DFT results

1. SnPbSTe (space group R3m), (11-20) surface, 4.4 Å film: MACE-MPA-0 (machine-learned potential) γ$_{surf}$ 0.1 J m-2
2. orthorhombic germanium monotelluride (GeTe) (space group Pnma), (001) surface, slab thickness = 8.5 Å: DFT-PBEsol (remark: doubtful: it includes the strain energy of another functional's geometry) γ$_{surf}$ 0.3 J m-2
3. (100) monoclinic hafnium tungsten oxide HfWO$_{4}$ surface (space group P2$_{1}$), slab thickness = 5.0 Å: PET-MAD-S 1.6+D3(BJ) (machine-learned potential) γ$_{surf}$ 1.4 J m-2
4. (11$\bar{2}$0) rhombohedral Al2 As2 In3 P3 surface (space group R3m), slab thickness = 4.1 Å: DFT-PBE γ$_{surf}$ 0.5 J m-2
5. NbMoSi4 (space group Cmmm), (100) surface, 4.6 Å film: DFT-PBEsol (remark: doubtful: it includes the strain energy of another functional's geometry) γ$_{surf}$ 2.2 J m-2
6. (110) monoclinic cadmium tin oxide Cd$_{2}$Sn$_{3}$O$_{8}$ surface (space group C2/m), slab thickness = 10.9 Å: DFT-r2SCAN γ$_{surf}$ 1.2 J m-2
7. thorite (thorium orthosilicate), (110) surface, slab thickness = 7.6 Å: SevenNet-0 (machine-learned potential) γ$_{surf}$ 1.1 J m-2
8. scheelite-type PbWO4 (space group I41/a), (001) surface, 14.9 Å film: DFT-r2SCAN γ$_{surf}$ 0.4 J m-2
9. (11$\bar{2}$0) trigonal Mg1 S2 Se2 Zn3 surface (space group P3m1), slab thickness = 7.8 Å: DFT-PBEsol γ$_{surf}$ 0.4 J m-2
10. (110) thortveitite-type indium germanate surface (space group C2/m), slab thickness = 15.7 Å: DFT (LDA) (remark: doubtful: it includes the strain energy of another functional's geometry) γ$_{surf}$ 1.2 J m-2
11. (100) orthorhombic mercury zinc selenide HgZn$_{2}$Se$_{3}$ surface (space group Imm2), slab thickness = 4.1 Å: PET-OMAD-S (machine-learned potential) γ$_{surf}$ 0.3 J m-2
12. (11$\bar{2}$0) rhombohedral intermetallic TiRh surface (space group R$\bar{3}$m), slab thickness = 8.8 Å: AM05 γ$_{surf}$ 2.1 J m-2
13. CoCuAl (space group F-43m), (110) surface, 5.8 Å film: DFT (LDA) (remark: doubtful: it includes the strain energy of another functional's geometry) γ$_{surf}$ 1.7 J m-2
14. (110) monoclinic strontium zinc nitride SrZn$_{2}$N$_{2}$ surface (space group P2/m), slab thickness = 5.1 Å: PET-OMat-S (machine-learned potential) γ$_{surf}$ 0.1 J m-2
15. (001) monoclinic ruthenium cobalt silicide RuCoSi$_{2}$ surface (space group P2$_{1}$), slab thickness = 9.1 Å: DFT-PBEsol γ$_{surf}$ 2.1 J m-2
16. (010) orthorhombic ordered CoP$_{0.5}$As$_{0.5}$ surface (space group Pmn2$_{1}$), slab thickness = 10.4 Å: SevenNet-l3i5 (machine-learned potential) γ$_{surf}$ 1.4 J m-2
17. (11$\bar{2}$0) WC-type molybdenum mononitride surface (space group P$\bar{6}$m2), slab thickness = 4.3 Å: DFT-PBE γ$_{surf}$ 2.0 J m-2
18. (100) orthorhombic ordered Ga$_{0.8}$Al$_{0.2}$Sb surface (space group Imm2), slab thickness = 4.3 Å: PBEsol+D3 (remark: doubtful: it includes the strain energy of another functional's geometry) γ$_{surf}$ 0.6 J m-2
19. (110) 3C-aluminum nitride surface, slab thickness = 7.7 Å: SevenNet-0 (machine-learned potential) γ$_{surf}$ 2.2 J m-2
20. (11$\bar{2}$0) trigonal Ni1 Se1 Te1 surface (space group P3m1), slab thickness = 5.6 Å: PET-OMat-S (machine-learned potential) γ$_{surf}$ 0.6 J m-2
21. (11$\bar{2}$0) hexagonal intermetallic AgAl$_{3}$ surface (space group P$\bar{6}$m2), slab thickness = 13.0 Å: DFT (LDA) (remark: doubtful: it includes the strain energy of another functional's geometry) γ$_{surf}$ 1.3 J m-2
22. behierite (BTaO$_{4}$), (110) surface, slab thickness = 8.8 Å: DFT-PBEsol γ$_{surf}$ 1.7 J m-2
23. (100) orthorhombic intermetallic CoCuAl$_{2}$ surface (space group Pmn2$_{1}$), slab thickness = 8.3 Å: EAM (force field) γ$_{surf}$ 1.3 J m-2
24. ruthenium metal (Ru), (10$\bar{1}$0) surface, slab thickness = 18.6 Å: MACE-MPA-0 (machine-learned potential) γ$_{surf}$ 2.9 J m-2
25. (11$\bar{2}$0) trigonal B2 N1 P1 surface (space group P3m1), slab thickness = 8.7 Å: DFT-PBE γ$_{surf}$ -0.2 J m-2
26. (110) monoclinic intermetallic Fe$_{5}$CoNi$_{4}$ surface (space group P2/m), slab thickness = 4.3 Å: MEAM (force field) γ$_{surf}$ 2.2 J m-2
27. (010) monoclinic Ge3 S1 Te2 surface (space group Cm), slab thickness = 6.1 Å: DFT-PBE (remark: doubtful: it includes the strain energy of another functional's geometry) γ$_{surf}$ 0.3 J m-2
28. (100) monoclinic intermetallic Mg$_{4}$PdZn surface (space group C2/m), slab thickness = 10.0 Å: DFT-PBEsol (remark: doubtful: it includes the strain energy of another functional's geometry) γ$_{surf}$ 0.9 J m-2
29. hcp Fe (space group P63/mmc), (10-10) surface, 12.8 Å film: revPBE (remark: doubtful: it includes the strain energy of another functional's geometry) γ$_{surf}$ 3.4 J m-2 [experimental value: Fe (phase not stated): mean surface energy 2.08 J/m² (at the melting point)]
30. (001) orthorhombic zirconium vanadium oxide Zr$_{3}$VO$_{8}$ surface (space group Immm), slab thickness = 6.8 Å: DFT-PBE γ$_{surf}$ 0.4 J m-2
31. (11$\bar{2}$0) rhombohedral ordered Hg$_{0.5}$Cd$_{0.5}$ surface (space group R$\bar{3}$m), slab thickness = 10.6 Å: SevenNet-0 (machine-learned potential) γ$_{surf}$ 0.2 J m-2
32. (10$\bar{1}$0) trigonal scandium aluminum nitride ScAl$_{2}$N$_{3}$ surface (space group P$\bar{3}$m1), slab thickness = 9.1 Å: DFT-PBE γ$_{surf}$ 1.2 J m-2